Calculated properties

Within DFT-r2SCAN, orthorhombic MnNi5 (space group Cmmm, #65) is found to have a mean Bader charge on manganese atoms of 0.69 e and a mean Bader charge on nickel atoms of -0.14 e.
Within DFT-r2SCAN, monoclinic ScAg3Au (space group Cm, #8) is found to have a DOS at E_F with SOC of 0.33 per eV per atom.